DFT results

Formula	Space group	Theory	Result
Y3Pt5	Cmcm	DFT (r2SCAN)	hyperbolic bandwidth 0.00 eV; average interband dielectric loss factor ε″ over the 800–2500 nm band 35
TiTa₂W₈	C2/m	DFT (r2SCAN)	absorptive part of the interband relative permittivity at 0.5 eV 71; absorptive part of the interband relative permittivity at 0.75 eV 49; absorptive part of the interband relative permittivity at 1 eV 39; absorptive part of the interband relative permittivity at 1.25 eV 33; absorptive part of the interband relative permittivity at 1.5 eV 29; absorptive part of the interband relative permittivity at 2 eV 23
HfFePdAl	F-43m	DFT (r2SCAN)	volume per atom 15.2 Å^3/atom
NiPd₃Sb₂	Ibam	DFT (r2SCAN)	CIE 1976 lightness 77; CIELAB a* 3; CIE 1976 b* coordinate 9; CIELAB chroma 10